According to G0W0@HSE06, Ta2VO6 (P42/mnm) has a minimum spin-conserving direct band gap (HSE06+G0W0) of 1.50 eV, a CBM spin splitting ΔE$_{CBM}$ (G₀W₀/HSE06) of 0.00 eV, a G₀W₀(HSE06) fundamental gap of 1.50 eV and a VBM spin splitting (G0W0, HSE06 starting point) of 0.00 eV.